DFT results

When the gas-phase reaction Zr(iPr)4 → Zr(iPr)3 + iPr is calculated with ωB97M-V//PBE0-D3(BJ) (remark: not checked against measurements), the bond dissociation enthalpy (BDE) at 298 K is 271.3 kJ mol⁻¹, the G(products) − G(reactants) at 298 K and 1 bar is 218 kJ mol⁻¹, the G(products) − G(reactants) at 500 K and 1 bar is 179 kJ mol⁻¹ and the G(products) − G(reactants) at 700 K and 1 bar is 140 kJ mol⁻¹.